DFT results

formula	case	method	avg. bond length (stretching bonds) [Å]
α-cristobalite SiO2(101) with 4.9 single silanols per nm²	band of the Si-O stretch of OH bonded to Si (mixed with the motion of the slab's own bonds; one mode per cell) at the reacting site before the step O-HfCl3* + H2O → O-HfCl2(OH)* + HCl (earlier: HfCl4 binds at O-H and loses Cl as HCl), 1.6 nm² cell	DFT-PBEsol	1.643